DFT results

[r2SCAN] scheelite-type RbTcO4 in I41/a: magnetic moment per atom = 0.00 Bohr magnetons per atom
[r2SCAN] Be5In2S8 in P2/m: magnetic moment per atom = 0.00 Bohr magnetons per atom
[r2SCAN+rVV10] PtBrCl in R-3m: magnetic moment per atom = 0.00 Bohr magnetons per atom
[r2SCAN] BaCu4O3 in I-4: magnetic moment per atom = 0.00 Bohr magnetons per atom
[PBE] LiNbRh2 in Fm-3m: magnetic moment per atom = 0.00 Bohr magnetons per atom
[r2SCAN] CaCuP in P63/mmc: magnetic moment per atom = 0.00 Bohr magnetons per atom
[r2SCAN+U] Mn4AsCl5 in Cmmm: magnetic moment per atom = 0.00 Bohr magnetons per atom
[r2SCAN] BiBO3 in Pna21: magnetic moment per atom = 0.00 Bohr magnetons per atom
[r2SCAN] K2RhN2 in P-3m1: magnetic moment per atom = 0.00 Bohr magnetons per atom
[r2SCAN+rVV10] ScPS4 in P-1: magnetic moment per atom = 0.00 Bohr magnetons per atom
[r2SCAN+U+rVV10] MnMoBr6 in R-3: magnetic moment per atom = 0.88 Bohr magnetons per atom
[r2SCAN] La10Bi5I2 in Cm: magnetic moment per atom = 0.00 Bohr magnetons per atom
[r2SCAN+U] Ra2GdWO6 in P63/mmc (remark: the magnetic order is undecided): magnetic moment per atom = 0.00 Bohr magnetons per atom
[r2SCAN+rVV10] LiSiN in Cmcm: magnetic moment per atom = 0.00 Bohr magnetons per atom
[HSE06+D3] BePtBr4 in C2/c: magnetic moment per atom = 0.00 Bohr magnetons per atom
[PBE] löllingite (FeAs2): magnetic moment per atom = 0.00 Bohr magnetons per atom